DFT results

ullmannite-type PdSbS(100) surface (P2$_1$3, #198)
functional: r²SCAN+rVV10
surface energy: 0.7 J/m2

SrMg$_5$Al$_2$(001) surface (Immm, #71)
functional: r²SCAN
surface energy: 0.8 J/m2

MgSb$_4$Se$_7$(10$\bar{2}$) surface (C2/m, #12)
functional: r²SCAN+rVV10
remark: may be polar
surface energy: 0.4 J/m2

Mn2Pd5Au5 (C2/m), (001) surface
functional: r²SCAN
surface energy: 1.4 J/m2

Zn$_3$SeS$_2$(33$\bar{1}$) surface (Cc, #9)
functional: r²SCAN
surface energy: 0.5 J/m2

Mn4FeGa5 (P4/mmm), (102) surface
functional: r²SCAN
surface energy: 1.4 J/m2

Sc5ZrN6 (C2/m), (131) surface
functional: r²SCAN
surface energy: 1.4 J/m2

ZrInAl(118) surface (I4$_1$/amd, #141)
functional: r²SCAN+rVV10
surface energy: 1.6 J/m2

AuCu3-type YbSn$_3$(111) surface
functional: r²SCAN
surface energy: 0.5 J/m2

CuHg$_2$InS$_4$(101) surface (I$\bar{4}$2m, #121)
functional: r²SCAN
surface energy: 0.3 J/m2

GaAlN$_2$(11$\bar{2}$0) surface (P3m1, #156)
functional: r²SCAN+rVV10
surface energy: 2.4 J/m2

CaGeN$_2$(301) surface (I$\bar{4}$2d, #122)
functional: r²SCAN
surface energy: 1.7 J/m2